CuAl5S8 thiospinel was studied in DFT (r2SCAN), where its bulk modulus equals 98 GPa.
Within r²SCAN+rVV10, TiSnO4 (space group Cmmm) is found to have a bulk modulus of 226 GPa.
MgPd2Sb (space group Fm-3m) was studied in DFT (r2SCAN), where its bulk modulus equals 118 GPa.
Within DFT (r2SCAN), Ho3Pt7Ge4 (space group C2/m, monoclinic) is found to have a bulk modulus of 157 GPa.
Ti4MoTe4 (space group I4/m) was studied in DFT (PBEsol), where its bulk modulus equals 78 GPa.
Within DFT (LDA), Sc6ZnTe2 (space group P-62m) is found to have a bulk modulus of 83 GPa.
Cd2Zn2TeSe3 (space group C2, monoclinic) was studied in r²SCAN+rVV10, where its bulk modulus equals 57 GPa.
Within r²SCAN+U, Mg2Co3O8 (space group P-1, triclinic) is found to have a bulk modulus of 169 GPa.